DFT results

crystal; theory; carrier freeze-out temperature [K]
+0.6%-strained Si with Ga concentration 1×10¹³ cm⁻³; effective-mass theory with HSE06 parameters and dopant level, in ionisation statistics; 49.1
InP doped with Mg to 2.3×10¹³ cm⁻³ at a strain of +0.6%; effective-mass theory with HSE06 parameters and dopant level, in ionisation statistics; 40.6
GaP:Mg ([Mg] = 1.2×10¹⁶ cm⁻³, ε = +0.45%); effective-mass theory with HSE06 parameters and dopant level, in ionisation statistics; 114
SiC with 3×10¹³ cm⁻³ N at +0.15% strain; effective-mass theory with HSE06 parameters and dopant level, in ionisation statistics; 55.5
GaAs doped with Ge to 1×10¹³ cm⁻³ at a strain of −0.31%; effective-mass theory with HSE06 parameters and dopant level, in ionisation statistics; 36.9
SiC:P ([P] = 3×10¹⁶ cm⁻³, ε = +0.6%); effective-mass theory with HSE06 parameters and dopant level, in ionisation statistics; 136